Q: What does r2SCAN+rVV10 give for a surface Mo atom (bonded to O and 10 Mo, and to O of the adsorbate; 1.1 Å below the adsorbate-free surface's top heavy atom) beside reacted BuPO3H2 (split into C4H10O3P (on Mo) and H (on O)) on Mo(110)-(2×1) with 0.5 ML of O in threefold hollow sites (coverage 0.55 per nm²) (remark: other products may be lower)?
A: The d(Mo–O) is 2.10 angstrom, the shortest Mo–Mo bond length is 2.62 angstrom, the longest Mo–Mo bond is 3.27 angstrom and the interatomic distance of the Mo-O bond (substrate to adsorbate) is 2.16 angstrom.